Simulation summary

At the r²SCAN level, interstitial H near the interface of SiO2 on Si(111) (0.8 Å into the amorphous SiO2 from interface 2, bonded to 1 O at charge +1, bonded to 1 Si at charge -1, Fermi level at the VBM of Si, against H2 molecules) (remark: one site in one model; not checked against measurements) shows a defect formation energy in charge state +1 of 0.85 eV and a defect formation energy in charge state -1 of 1.73 eV.
At the r²SCAN+rVV10//rev-vdW-DF2 level, Hf(cyclo[CCHCHCHCH])Cp adsorbed on Hf/N-terminated HfN(100) (remark: the same calculation in rev-vdW-DF2 missed its lab check) shows a ΔE_f (vs. Hf(s), CH4(g), H2(g)) of 9.66 eV.